* trigonal CdSiNSb (No. 156): SevenNet-0 (machine-learned potential) wavenumber of the lowest-lying optical phonon at the Brillouin zone centre (negative if imaginary) 50.63 cm⁻¹
* CdSnO3 (C2/m): MACE-MPA-0+D3(BJ) (machine-learned potential) wavenumber of the lowest-lying optical phonon at the Brillouin zone centre (negative if imaginary) 68.00 cm⁻¹
* monoclinic In6As5Sb (No. 8): DFT-PBEsol wavenumber of the lowest-lying optical phonon at the Brillouin zone centre (negative if imaginary) 38.92 cm⁻¹
* monoclinic Hg2As3I (No. 15): PET-OMat-S (machine-learned potential) wavenumber of the lowest-lying optical phonon at the Brillouin zone centre (negative if imaginary) 25.11 cm⁻¹
* CuSn4 (Ccce): MACE-MPA-0 (machine-learned potential) wavenumber of the lowest-lying optical phonon at the Brillouin zone centre (negative if imaginary) 23.95 cm⁻¹
* rhombohedral Mg2Sn2As3 (No. 160): PET-OMAD-S (machine-learned potential) wavenumber of the lowest-lying optical phonon at the Brillouin zone centre (negative if imaginary) 38.05 cm⁻¹
* Sc2InAlN4 (C2/m): DFT-PBE wavenumber of the lowest-lying optical phonon at the Brillouin zone centre (negative if imaginary) 145.4 cm⁻¹, mean clamped-ion dielectric constant 8.416
* HfZr2CN2 (I4mm): DFT-PBE wavenumber of the lowest-lying optical phonon at the Brillouin zone centre (negative if imaginary) 143.5 cm⁻¹